Computed values

Ru/Si-terminated CsCl-type RuSi(110) precovered with 5.1 Cl per nm², with Ru(CO)₄ adsorbed, cell cross-section 0.97 nm^2 by optB88-vdW//rev-vdW-DF2 (remark: the same calculation in rev-vdW-DF2 missed its lab check on clean surfaces; the layer rearranges into a higher form than its reference, and a lower one may exist; it may split as it lands) -> weakening of adsorption relative to the clean surface (positive if weaker) 0.04 eV